Simulation summary

crystal & space group & system & method & remark & mass-weighted structural difference ΔQ = (Σ m_i ΔR_i²)^½ between charge states +1 and 0 [amu^½ Å] & peak atomic displacement for the +1/0 charge-state pair [angstrom] \\
\hline
tetragonal TiSrO3 & - & platinum at the titanium position, spin state with total moment 1 μB for defect charge +1 and 0 μB for defect charge 0 & DD-r²SCAN & depends on the cell's size; may include a distortion of the host itself & 1.34 & 0.06 \\
α-Al2O3 & R-3c & N on O's site, net spin 0 μB at charge +1 and 1 μB at charge 0 & DD-r²SCAN & the spin is unsure & 3.89 & 0.73 \\